Calculated properties

Within HSE06, Mg$_{6}$Bi$_{2}$AsN [Fm$\bar{3}$m] is found to have a computed VBM–CBM gap of 0.8 eV. Rb$_{2}$KUCl$_{8}$ [P2/m] was studied in r2SCAN+U, where its spontaneous magnetization equals 0.025 T. NaFePO$_{4}$ (sodium iron phosphate) [Pnma] was studied in r2SCAN+U, where its density ρ equals 3.55 g cm⁻³. Experiment gives NaFePO4 (Pnma) a density of 3.64 g/cm³ (marićite, calculated from X-ray cell). Within r²SCAN, NiRh$_{2}$Pt [P4/mmm] is found to have a main component V$_{zz}$ of the EFG tensor at Ni of -1.65 ×10²¹ V/m², an EFG asymmetry parameter η at the Ni site of 0.00, a magnitude of C$_{Q}$(Ni) of 6.46 MHz, a position of the highest-frequency peak in the nickel NQR spectrum of 3.23 MHz, a main component V$_{zz}$ of the EFG tensor at Rh of 1.03 ×10²¹ V/m² and an EFG asymmetry parameter η at the Rh site of 0.38. Within r²SCAN, Sc6GeS5 [C2/m] is found to have a wavelength at the reflectance minimum of 670 nm and a reflectance at the local minimum of the reflection spectrum of 17 %. EuRuOsP$_{2}$ [I$\bar{4}$m2] was studied in r²SCAN, where its reflectance (λ = 450 nm) equals 40 %, its reflectance (λ = 550 nm) equals 41 %, its reflectance (λ = 633 nm) equals 42 % and its reflectance (λ = 650 nm) equals 43 %. Pd$_{8}$Sb$_{2}$As [C2/m] was studied in r²SCAN, where its free-carrier plasma energy without interband screening equals 4.22 eV, its minimum unscreened plasma energy over polarizations equals 3.07 eV, its −ε$_{1}$/ε$_{2}$ at 633 nm equals 0.24, its solar energy absorption of an opaque layer equals 41 %, its visible light transmission (VLT) through a 10 nm film equals 31 % and its spectral extent of optical hyperbolicity equals 0.00 eV. Within r2SCAN+U, FeVF$_{6}$ [R$\bar{3}$] is found to have a main component V$_{zz}$ of the EFG tensor at F of 10.2 ×10²¹ V/m² and an EFG asymmetry parameter η at the F site of 0.10.